Simulation summary

cubic Mo₃Al (Pm3̄n), zirconium incorporated on the aluminum sublattice (ZrAl) by r2SCAN -> net Bader charge of zirconium 1.19 e, local magnetic moment on Zr 0 Bohr magnetons, relaxation volume ΔV_rel 8.7 Å³, shortest zirconium-molybdenum distance 2.82 Å
TiN(111)–orthorhombic Hf₀.₅Zr₀.₅O₂–TiN(111) sandwich structure with its oxygen content raised by 5.6 atoms/nm², Zr atom (bonded to 7 O at 2.00 to 2.53 Å and 1 N at 2.39 Å; bonded to the added N; 2.8 Å into the orthorhombic Hf0.5Zr0.5O2 from the electrode's outer plane that the polarization points away from) at interstitial N (1.4 Å outside the electrode's outer plane that the polarization points away from) in a stack by r2SCAN (remark: one small model of the interface; the oxide has a head-to-head domain wall; includes a wider rearrangement of the stack; atoms move off their sites) -> ground-state net Bader charge on the zirconium atom 2.60 e, number of electrons gained by the core-ionized atom in bands within ~1 eV of EF 0.77